(001)-oriented TaWAs3 surface (#12), 8.0 Å film / DFT-r2SCAN / E_surf 1.23 J/m^2
(0001)-oriented hexagonal Tb2O3 surface, 5.8 Å film / DFT-PBEsol / electron work function 3.75 eV [experiment: Tb2O3 (Ia-3): work function = 2.1 eV (apparent (Richardson) work function, thermionic emission)]
Ga2MgTe4 (#166) / rVV10 (remark: without LO-TO splitting) / top zone-centre optical mode 234 1/cm
(10-10)-oriented ZnCoZr surface (#189), 11.7 Å film / DFT-PBEsol / E_surf 2.11 J/m^2